Calculated properties

We ran r2SCAN-D4//ωB97X-D3(BJ) on the reaction SiF2ClI(g) + e⁻ → SiF2I⁺(g) + Cl(g) + 2e⁻ (remark: not checked against measurements) and found that its thermodynamic energy threshold E_thr at 0 K is 12.92 eV.